Calculated properties

compound  space group  experiment  functional  result
LaPdPb  P-62m  -  DFT (PBE)  D_calc 9.83 g/cm3; E_coh per atom 4.39 eV per atom; DOS at the Fermi level 0.36 per eV per atom
Ta2WCu2Si2  I4/mmm  -  DFT (PBE)  D_calc 11.95 g/cm3; decomposition energy (negative if stable) 82 meV/atom; E_coh per atom 6.11 eV per atom; DOS at the Fermi level 0.17 per eV per atom
LiFeS2  I-42d  -  r2SCAN meta-GGA  D_calc 2.67 g/cm3; E_coh per atom 3.99 eV per atom
Cs2V2HF5  Amm2  -  r2SCAN+U  D_calc 4.65 g/cm3; decomposition energy (negative if stable) 9 meV/atom
U4As3S5  P-42m  -  r2SCAN meta-GGA  D_calc 8.70 g/cm3; decomposition energy (negative if stable) 62 meV/atom; E_coh per atom 5.27 eV per atom; DOS at the Fermi level 0.61 per eV per atom
Rb2ThF6  P-62m  -  r2SCAN meta-GGA  D_calc 5.50 g/cm3; decomposition energy (negative if stable) -25 meV/atom; E_coh per atom 5.29 eV per atom
La3CrN5  I4/mcm  -  r2SCAN meta-GGA  D_calc 6.74 g/cm3; decomposition energy (negative if stable) -11 meV/atom; E_coh per atom 5.76 eV per atom
IrS2 (iridium disulfide)  Pa-3  IrS2 (Pnma): density 8.43 g/cm³ (300 K), cohesive energy 4.77 eV per atom  r2SCAN meta-GGA  D_calc 9.10 g/cm3; decomposition energy (negative if stable) 117 meV/atom; E_coh per atom 4.75 eV per atom; DOS at the Fermi level 0.45 per eV per atom